First-principles data

Q: What does rev-vdW-DF2//r2SCAN+rVV10 give for the reaction Sr* + 2 F* + Ga(NMe2)3(g) → Sr vacancy + SrF(NMe2)(g) + GaF(NMe2)2(g) at a top Sr atom (originally bonded to 7 F) on SrF2 (111) (A = 1.29 nm² per surface cell) (remark: r2SCAN+rVV10 missed its lab check on which materials etch)?
A: The total reaction energy per atom removed is 7.17 eV.

Task: estimate the r2SCAN+rVV10 result for the reaction O-Si(SiCl3)Cl2* + iPrOH → O-Si(SiCl3)Cl(OiPr)* + HCl (co-reactant's ligand exchange; following O-H* + Si2Cl6 → O-Si(SiCl3)Cl2* + HCl; the grafted Si is bonded to one O of the surface; SiCl3 = trichlorosilyl) on α-cristobalite SiO2(101) surface with 4.9 single silanol groups/nm² (lateral cell size 1.63 nm²) (remark: not checked against measurements).
Answer: E_ads before reaction (negative = bound) -0.90 eV, net energy change from isolated reactants to isolated products -0.36 eV, reaction energy from isolated reactants to adsorbed products (before desorption) -0.86 eV and desorption energy E_des of the gaseous product 0.49 eV

Q: What does r²SCAN give for the Mn-H pair (Mn on Mo's site and interstitial H) in Mo (Im-3m) (108-site supercell, 1.75 Å apart, sharing 2 host neighbours, H beside 3 Mo)?
A: The shortest H-Mo interatomic distance is 1.87 Å.

Q: What does DD-PBE0 on HSE06 geometries give for C on O's site next to Hf on Zr's site in monoclinic ZrO2 (P21/c) (charge -1, spin 1/2, on the O site with 4 Zr at a mean 2.21 Å, about C1 symmetry, nucleus: Zr with 6 O at 2.06 to 2.33 Å and 1 C at 2.19 Å, 2.19 Å from the atom with the most spin) (remark: this charge is never the stable one)?
A: The ⁹¹Zr quadrupole coupling constant CQ is -26.5 MHz and the Voronoi spin population of the atom is 0.024 electrons.

Q: What does harmonic transition-state theory on rev-vdW-DF2 give for the reaction TiCpCl3* → Ti(cyclo[CCHCHCHCH])Cl3* + H* on Si/Ti-terminated C54-TiSi2(131) (axes a < b < c) (remark: this method missed its lab check on barriers; an adsorbate's ring lies on the surface, and has nearly left its metal; close to its periodic image, so may depend on the cell's size; the barrier may be too low, as DFT didn't follow the whole path; a much lower path may exist; it probably has a faster way to split)?
A: The log10 of the reverse reaction rate per site in s⁻¹ at unit coverages and 300 °C is -2.4.

Q: What does r²SCAN give for gold diffusing by the vacancy mechanism in NbSi2 (P6222, No. 180) (substituting for Nb, as a complex with a vacant Nb site)?
A: The QB(Au, TS) from Bader charge analysis is -0.94 e, the Au magnetic moment at the saddle point is 0 μ_B, the relaxation volume at the saddle point is 6.3 Å^3, the d_min(Au-Si) at the TS is 2.47 Å and the d_min(Au-Nb) at the TS is 3.05 Å.

Task: estimate the rev-vdW-DF2 result for Zr(CH2)(CH3)Cp2 adsorbed on Al-terminated D023-ZrAl3(110).
Answer: nearest-neighbour Zr_ads–Al_surf distance 3.48 Å, nearest-neighbour C_ads–Al_surf distance 2.06 Å, maximum Zr-C bond length within the adsorbate 2.56 Å and intra-adsorbate C–C bond length 1.42 Å

Task: estimate the r2SCAN+rVV10 result for Ba-substituted polar orthorhombic ZrO2 with Ba on 6.25% of cation sites and 3.12% of the O sites vacant to compensate it (epitaxial constraint: polar phase (001), biaxial strain +2%, orientation of lowest energy for this phase, 1 SQS, Zr30Ba2O62) (remark: not checked against measurements).
Answer: energy referenced to the polar Pca21 film -18.1 meV per formula unit